1. Ni-Al compound Ni₃Al₄ (C2/m, monoclinic): DFT (PBEsol) d_min(Ni–first shell) 2.376 Å, distance from nickel to the furthest atom in its first coordination sphere 2.491 Å
2. Ti2PtNiSi4 (Pm): DFT-LDA d_min(Ni–first shell) 2.258 Å, distance from nickel to the furthest atom in its first coordination sphere 2.369 Å
3. ruthenium nickel germanide (RuNiGe₂) (P2₁/m, monoclinic): DFT (PBEsol) d_min(Ni–first shell) 2.369 Å, distance from nickel to the furthest atom in its first coordination sphere 2.568 Å
4. FeCo2NiB2 (Cm): DFT (PBE) d_min(Ni–first shell) 2.125 Å, distance from nickel to the furthest atom in its first coordination sphere 2.690 Å
5. Ru-Co-Ni compound RuCo₅Ni (Cm, monoclinic): DFT (PBE) d_min(Ni–first shell) 2.480 Å, distance from nickel to the furthest atom in its first coordination sphere 2.546 Å
6. CoGeNiSi (P2₁/m, monoclinic): DFT (PBEsol) d_min(Ni–first shell) 2.285 Å, distance from nickel to the furthest atom in its first coordination sphere 2.752 Å
7. LiNiP2O7 (C2): r2SCAN meta-GGA d_min(Ni–first shell) 1.879 Å, distance from nickel to the furthest atom in its first coordination sphere 2.110 Å
8. GeNi₃PtSi₃ (Pm, monoclinic): r2SCAN meta-GGA d_min(Ni–first shell) 2.237 Å, distance from nickel to the furthest atom in its first coordination sphere 2.856 Å
9. Cu-Ni-Sn compound Cu₂NiSn (Pm, monoclinic): DFT-LDA d_min(Ni–first shell) 2.522 Å, distance from nickel to the furthest atom in its first coordination sphere 2.802 Å
10. Pt-Ni compound PtNi₃ (P2/m, monoclinic): DFT (PBE) d_min(Ni–first shell) 2.487 Å, distance from nickel to the furthest atom in its first coordination sphere 3.107 Å
11. PtPdNi2Ge4 (Pm): DFT (PBEsol) d_min(Ni–first shell) 2.369 Å, distance from nickel to the furthest atom in its first coordination sphere 2.494 Å
12. nickel zinc germanide (Ni₃Zn₃Ge₂) (Pm, monoclinic): DFT (PBEsol) d_min(Ni–first shell) 2.489 Å, distance from nickel to the furthest atom in its first coordination sphere 2.745 Å
13. platinum nickel silicide (PtNi₃Si₄) (Pm, monoclinic): DFT (PBEsol) d_min(Ni–first shell) 2.241 Å, distance from nickel to the furthest atom in its first coordination sphere 2.756 Å
14. RuCo2NiSi8 (Cm): DFT (PBE) d_min(Ni–first shell) 2.347 Å, distance from nickel to the furthest atom in its first coordination sphere 2.394 Å
15. wolframite NiO₄W: r2SCAN meta-GGA d_min(Ni–first shell) 2.033 Å, distance from nickel to the furthest atom in its first coordination sphere 2.064 Å
16. NiAl2 (P21/m): DFT (PBE) d_min(Ni–first shell) 2.488 Å, distance from nickel to the furthest atom in its first coordination sphere 2.933 Å
17. Fe-Co-Ni compound Fe₃CoNi₂ (C2/m, monoclinic): DFT (PBE) d_min(Ni–first shell) 2.490 Å, distance from nickel to the furthest atom in its first coordination sphere 2.561 Å
18. Ni4SiGe3 (Pm): r2SCAN meta-GGA d_min(Ni–first shell) 2.259 Å, distance from nickel to the furthest atom in its first coordination sphere 2.841 Å
19. Co2Ni2GeSi3 (Pm): DFT (PBE) d_min(Ni–first shell) 2.259 Å, distance from nickel to the furthest atom in its first coordination sphere 2.825 Å
20. Ge₇Ni₇PdSi (Pm, monoclinic): DFT (PBE) d_min(Ni–first shell) 2.290 Å, distance from nickel to the furthest atom in its first coordination sphere 2.922 Å
21. wilkmanite (Ni₃Se₄): DFT (PBE) d_min(Ni–first shell) 2.400 Å, distance from nickel to the furthest atom in its first coordination sphere 2.687 Å
22. GeNi₈Si₇ (Cm, monoclinic): DFT (PBEsol) d_min(Ni–first shell) 2.253 Å, distance from nickel to the furthest atom in its first coordination sphere 2.718 Å
23. GeNi₂Pd₂Si₃ (Pm, monoclinic): DFT (PBEsol) d_min(Ni–first shell) 2.354 Å, distance from nickel to the furthest atom in its first coordination sphere 2.854 Å
24. AsNi₂P (C2/m, monoclinic): DFT (PBEsol) d_min(Ni–first shell) 2.242 Å, distance from nickel to the furthest atom in its first coordination sphere 2.612 Å